Computed values

Q: What does harmonic transition-state theory on rev-vdW-DF2 give for the conversion of N2H4* + F* to NH2NH* + HF* on the N termination of ε-TaN(10-11) (remark: this method missed its lab check on barriers; a reactant or product has no intact minimum)?
A: The log10 of the site-normalized forward rate constant in s⁻¹ at unit coverages, 200 °C is -4.2, the log10 of the site-normalized forward rate constant in s⁻¹ at unit coverages, 300 °C is -0.9 and the log10 of the site-normalized forward rate constant in s⁻¹ at unit coverages, 400 °C is 1.4.

Task: estimate the harmonic transition-state theory on r2SCAN+rVV10//rev-vdW-DF2 result for the reaction W(C2H5)Cl4* → WCl4* + C2H5* on W(110) (remark: the same calculation in rev-vdW-DF2 missed its lab check on barriers; only an estimate, as no saddle converged).
Answer: log10(kf/s⁻¹) at 200 °C 10.3, log10(kf/s⁻¹) at 300 °C 10.7, log10(kf/s⁻¹) at 400 °C 11.0 and log10 kb (s⁻¹ per site, unit coverages) at 300 °C 2.9

Q: What does harmonic transition-state theory on RPBE//rev-vdW-DF2 give for the reaction AlHI2* → AlHI* + I* on Al/Ni-terminated NiAl(110)?
A: The log10(kf/s⁻¹) at 200 °C is 11.2, the log10(kf/s⁻¹) at 300 °C is 11.4, the log10(kf/s⁻¹) at 400 °C is 11.5, the log10 kb (s⁻¹ per site, unit coverages) at 300 °C is 10.7 and the log10 of the reaction probability per gas-surface collision at 300 °C is 0.0.

Task: estimate the harmonic transition-state theory on RPBE//rev-vdW-DF2 result for CCCC* → 2 C2* on Ir(211).
Answer: log10(kf/s⁻¹) at 200 °C 5.6, log10(kf/s⁻¹) at 300 °C 7.0, log10(kf/s⁻¹) at 400 °C 7.9 and log10 kb (s⁻¹ per site, unit coverages) at 300 °C -2.1

Q: What does harmonic transition-state theory on rev-vdW-DF2 give for the reaction Mo(N(CH3)2)4* → Mo(CH3NCH2)(N(CH3)2)3* + H* on Mo(110) precovered with 4.6 H per nm² (1.75 nm² cell) (remark: this method missed its lab check on clean surfaces' barriers; may be too fast, as any rise to the separated fragments isn't counted)?
A: The log10(kf/s⁻¹) at 200 °C is 10.3, the log10(kf/s⁻¹) at 300 °C is 10.7, the log10(kf/s⁻¹) at 400 °C is 11.0 and the log₁₀ of the reaction probability per gas-surface collision at 300 °C, without blocking by the layer is 0.0.

Task: estimate the harmonic transition-state theory on r2SCAN+rVV10//rev-vdW-DF2 result for the reaction H2* → 2 H* on Sc/Si-terminated ScSi(010) (axes c < a < b) (remark: the same calculation in rev-vdW-DF2 missed its lab check on barriers; the program warned about an electronic state).
Answer: log10(kf/s⁻¹) at 200 °C 7.3, log10(kf/s⁻¹) at 300 °C 8.1, log10(kf/s⁻¹) at 400 °C 8.7, log10 kb (s⁻¹ per site, unit coverages) at 300 °C 3.5 and log10 of the reaction probability per gas-surface collision at 300 °C -3.8

Q: What does harmonic transition-state theory on optB88-vdW//rev-vdW-DF2 give for the decomposition of HCOOH* to CHOH* + O* on the (0001) surface of ruthenium precovered with ethylbenzene at 1.3 molecules per square nanometer (1.59 nm² cell, PhEt: ethylbenzene) (remark: the same calculation in rev-vdW-DF2 missed its lab check on clean surfaces' barriers)?
A: The log10(kf/s⁻¹) at 200 °C is 6.4, the log10(kf/s⁻¹) at 300 °C is 7.3 and the log10(kf/s⁻¹) at 400 °C is 8.0.

Task: estimate the harmonic transition-state theory on r2SCAN+rVV10//rev-vdW-DF2 result for the reaction SiCl3OH* → SiCl3* + OH* on Si-terminated hexagonal MoSi2(10-11) (remark: the same calculation in rev-vdW-DF2 missed its lab check on barriers).
Answer: log10(kf/s⁻¹) at 200 °C 4.1, log10(kf/s⁻¹) at 300 °C 5.3, log10(kf/s⁻¹) at 400 °C 6.2, log10 kb (s⁻¹ per site, unit coverages) at 300 °C 2.5 and log10 of the reaction probability per gas-surface collision at 300 °C -6.8

Q: What does harmonic transition-state theory on r2SCAN+rVV10//rev-vdW-DF2 give for the reaction B2* → 2 B* on Si-terminated IrSi(011) (axes b < a < c) (remark: the same calculation in rev-vdW-DF2 missed its lab check on barriers)?
A: The log10(kf/s⁻¹) at 200 °C is -3.8, the log10(kf/s⁻¹) at 300 °C is -0.9, the log10(kf/s⁻¹) at 400 °C is 1.2 and the log10 kb (s⁻¹ per site, unit coverages) at 300 °C is 9.5.

Task: estimate the harmonic transition-state theory on optB88-vdW//rev-vdW-DF2 result for the reaction cyclo[CCHCHCHCH]* → CHCHCHCHC* on N/Ti-terminated TiN(100) (remark: the same calculation in rev-vdW-DF2 missed its lab check on barriers).
Answer: log10(kf/s⁻¹) at 200 °C -7.0, log10(kf/s⁻¹) at 300 °C -3.6, log10(kf/s⁻¹) at 400 °C -1.2 and log10 of the reverse rate constant in s⁻¹ at 300 °C 9.7

Task: estimate the harmonic transition-state theory on rev-vdW-DF2 result for the reaction cyclo[C(CF3)CHC(CF3)OSiO]* → SiOC(CF3)(CHC(CF3)(O))* on Rh(211) (remark: this method missed its lab check on barriers).
Answer: log10(kf/s⁻¹) at 200 °C 7.5, log10(kf/s⁻¹) at 300 °C 8.4, log10(kf/s⁻¹) at 400 °C 9.1 and log10 of the reverse rate constant in s⁻¹ at 300 °C 9.1

Task: estimate the harmonic transition-state theory on optB88-vdW//rev-vdW-DF2 result for the reaction AlHBr2* → AlBr2* + H* on Al-terminated Al3Ta(110) (remark: the same calculation in rev-vdW-DF2 missed its lab check on barriers).
Answer: log10(kf/s⁻¹) at 200 °C 6.3, log10(kf/s⁻¹) at 300 °C 7.6, log10(kf/s⁻¹) at 400 °C 8.6 and log10 of the reaction probability per gas-surface collision at 300 °C 0.0

Q: What does harmonic transition-state theory on RPBE//rev-vdW-DF2 give for the elementary step CH2CH* → CH2* + CH* on RhAl(110) with mixed Al/Rh termination (remark: the saddle has no imaginary mode on a rigid slab)?
A: The log10(kf/s⁻¹) at 200 °C is -3.9, the log10(kf/s⁻¹) at 300 °C is -0.9, the log10(kf/s⁻¹) at 400 °C is 1.2 and the log10 kb (s⁻¹ per site, unit coverages) at 300 °C is 8.3.

Q: What does harmonic transition-state theory on optB88-vdW//rev-vdW-DF2 give for the Al(CH3)2Cl* + CuI* → Al(CH3)2ClI* + Cu* step on the (001) surface of θ-CuAl2 with Al termination (remark: the same calculation in rev-vdW-DF2 missed its lab check on barriers; only an estimate, as no saddle converged)?
A: The log10 of the site-normalized forward rate constant in s⁻¹ at unit coverages, 200 °C is 4.1, the log10 of the site-normalized forward rate constant in s⁻¹ at unit coverages, 300 °C is 5.4 and the log10 of the site-normalized forward rate constant in s⁻¹ at unit coverages, 400 °C is 6.2.

Task: estimate the harmonic transition-state theory on r2SCAN+rVV10//rev-vdW-DF2 result for N,N'-dimethylacetamidinate (Me-amd) dissociation Al(Me-amd)(CH3)2* → Al(CH3)2* + Me-amd* on Al/Co-terminated CoAl(110) (Me-amd: N,N'-dimethylacetamidinate) (remark: the same calculation in rev-vdW-DF2 missed its lab check on barriers; a bond is so stretched that an adsorbate may be little more than its pieces; the barrier may be far too high, as the path may not begin at the reactant's lowest pose; the slab's lower magnetic state isn't used).
Answer: log10(kf/s⁻¹) at 200 °C 5.7, log10(kf/s⁻¹) at 300 °C 6.8 and log10(kf/s⁻¹) at 400 °C 7.5

Task: estimate the harmonic transition-state theory on r2SCAN+rVV10//rev-vdW-DF2 result for the reaction SiCH3* → CH3* + Si* on Si-terminated C49-TiSi2(021) (axes a < c < b) (remark: the same calculation in rev-vdW-DF2 missed its lab check on barriers).
Answer: log10(kf/s⁻¹) at 200 °C -4.7, log10(kf/s⁻¹) at 300 °C -1.6, log10(kf/s⁻¹) at 400 °C 0.6 and log10 kb (s⁻¹ per site, unit coverages) at 300 °C -1.8

Task: estimate the harmonic transition-state theory on r2SCAN+rVV10//rev-vdW-DF2 result for the decomposition of surface-bound Ta(CH2)(CH3) to surface-bound Ta(CH3) and CH2 on silicon-terminated TaSi2(10-12) (remark: the same calculation in rev-vdW-DF2 missed its lab check on barriers).
Answer: log10(kf/s⁻¹) at 200 °C 0.6, log10(kf/s⁻¹) at 300 °C 2.7 and log10(kf/s⁻¹) at 400 °C 4.2

Task: estimate the harmonic transition-state theory on r2SCAN+rVV10//rev-vdW-DF2 result for the loss of one H atom from adsorbed CH2C(C)OH to the Cu(111) surface, leaving CHC(C)OH* and H* (remark: the same calculation in rev-vdW-DF2 missed its lab check on barriers).
Answer: log10(kf/s⁻¹) at 200 °C 1.2, log10(kf/s⁻¹) at 300 °C 3.2, log10(kf/s⁻¹) at 400 °C 4.5 and log10 kb (s⁻¹ per site, unit coverages) at 300 °C 6.5

Task: estimate the harmonic transition-state theory on optB88-vdW//rev-vdW-DF2 result for bond cleavage in CH3F* yielding CH3* and F* on the Mo/N-terminated (001) facet of β-phase Mo2N (remark: the same calculation in rev-vdW-DF2 missed its lab check on barriers).
Answer: log10(kf/s⁻¹) at 200 °C 5.1, log10(kf/s⁻¹) at 300 °C 6.2, log10(kf/s⁻¹) at 400 °C 7.0, log10 kb (s⁻¹ per site, unit coverages) at 300 °C -10.3 and log10 of the reaction probability per gas-surface collision at 300 °C -4.5

Q: What does harmonic transition-state theory on r2SCAN+rVV10//rev-vdW-DF2 give for the reaction SiCl2I2* → SiCl2I* + I* on Si-terminated CoSi2(111) (remark: the same calculation in rev-vdW-DF2 missed its lab check on barriers)?
A: The log10(kf/s⁻¹) at 200 °C is 9.3, the log10(kf/s⁻¹) at 300 °C is 10.0, the log10(kf/s⁻¹) at 400 °C is 10.4, the log10 kb (s⁻¹ per site, unit coverages) at 300 °C is -4.2 and the log10 of the reaction probability per gas-surface collision at 300 °C is -2.6.

Task: estimate the harmonic transition-state theory on optB88-vdW//rev-vdW-DF2 result for CH3CC* dissociation to CH2CC* + H* on Si-terminated PtSi(011) (cell axes ordered b < a < c) (remark: the same calculation in rev-vdW-DF2 missed its lab check on barriers).
Answer: log10(kf/s⁻¹) at 200 °C 0.4, log10(kf/s⁻¹) at 300 °C 2.4, log10(kf/s⁻¹) at 400 °C 3.8 and log10 kb (s⁻¹ per site, unit coverages) at 300 °C 1.2